Computed values

Within DFT-HSE06, Ti4Ru6Bi2SbAs (Cm) is found to have a mixing energy relative to Ti2Ru3BiSb and Ti2Ru3BiAs in the R3m structure of 3.886 meV/atom.